First-principles data

rev-vdW-DF2 gives the band of the Si-O stretch of O bonded to Hf and Si (one mode per cell) at the reacting site after the step Hf-O-H* + Ti(OMe)4 → Hf-O-Ti(OMe)3* + MeOH (earlier: HfCl4 binds at O-H and loses Cl as HCl, then H2O replaces the grafted group's Cl with OH, releasing HCl (three times)) on hydroxylated (101) face of α-cristobalite SiO₂ with 4.9 OH nm⁻² present as single silanols (1.6 nm² cell) (remark: such values missed their lab check in r2SCAN+rVV10; the product may have lower forms) a harmonic normal-mode frequency of 1012 cm⁻¹.
r²SCAN+rVV10 predicts that the band of the bend of OH bonded to Si (one mode per cell) at the reacting site after the step O-H* + SiMe3(NMe2) → O-SiMe3* + HNMe2 on OH/NH-terminated β-Si₃N₄(0001) (6.0 OH nm⁻², 6.0 NH nm⁻²) (1.5 nm² cell) (remark: such values missed their lab check in r2SCAN+rVV10; the product may have lower forms) has a harmonic normal-mode frequency of 1018 cm⁻¹ and a vibrational wavenumber in the harmonic approximation with hydrogen exchanged for deuterium of 778 cm⁻¹.
PBEsol predicts that the band of the bend of OH bonded to two Hf (mixed with the antisymmetric Mo-O stretch of O bonded to Hf and Mo; the 3rd highest in wavenumber of 4 such; one mode per cell) at the reacting site before the step O-H* + O-MoO2Cl* → (O)2MoO2* + HCl (earlier: MoO2Cl2 binds at O-H and loses Cl as HCl) on (1̄11) facet of monoclinic HfO₂ hydroxylated to 2.3 terminal and 2.3 bridging OH sites per nm² (1.3 nm² cell) (remark: such values missed their lab check in r2SCAN+rVV10; other bonds also changed, which the equation doesn't show) has a harmonic normal-mode frequency of 948 cm⁻¹.